Simulation summary

With r2SCAN+D3(BJ), we obtain for Hf2ZrSnS8 (space group P2/m) a total-energy difference E − E(ordered P2) of -0.832 meV atom⁻¹.